Computed values

hexagonal C3 Cr1 Ti1 W1 (P-6m2), ordered, space group P-6m2, 14% unlike pairs
functional: HSE06
net magnetization: 0.22 μ_B/atom

tetragonal Ag3 Ni1 (P4/nmm)
functional: WC
net magnetization: 0.10 μ_B/atom

Ti2Co (I4/mmm), +1.2% uniaxial strain along [110]
functional: HSE03
net magnetization: 0.17 μ_B/atom

tetragonal B1 C1 Fe1 Nb1 (P4/nmm)
functional: LDA+SOC
net magnetization: 0.34 μ_B/atom